Calculated properties

crystal & space group & case & theory & remark & result \\
\hline
LiScCuAl & F$\bar{4}$3m & - & r2SCAN & - & atomic volume 15.0 Å3/atom \\
AgCu$_{2}$VTe$_{4}$ & P$\bar{4}$2m & - & r2SCAN & - & ΔH$_{f}$ -0.28 eV atom⁻¹ \\
Cs$_{2}$ZnSnSe$_{4}$ & P4$_{2}$/mcm & - & r²SCAN+rVV10 & with most of the surface rearranged & Wulff-averaged surface energy 0.26 J/m2; fraction of the Wulff shape covered by the predominant {hkl} family 75 %; flatness of the equilibrium crystal shape 1; Wulff shape elongation 1.96; sphericity of the equilibrium crystal shape 0.81; formation energy E$_{f}$ of 5 nm NPs -0.927 eV atom⁻¹ \\
NaCaBiWO$_{6}$(0001) surface & R3 & - & r2SCAN & may be polar & surface energy 1.04 J/m2 \\
MgNb2O6 & Pbcn & (011) surface & r2SCAN & perhaps lowered by a distortion & surface energy 1.11 J/m2 \\
CaFe$_{2}$Sb$_{2}$(PO$_{4}$)$_{5}$(SO$_{4}$) & P1 & - & r²SCAN+U & - & G-modulus 43 GPa; modulus of elasticity in tension 105 GPa \\
Pb$_{2}$HfO$_{4}$(100) surface & P4$_{2}$/mbc & - & r2SCAN & - & surface energy 0.40 J/m2 \\
Ti$_{3}$N$_{4}$ (titanium(IV) nitride) & C2/m & - & r2SCAN & - & ΔH$_{f}$ -1.65 eV atom⁻¹ \\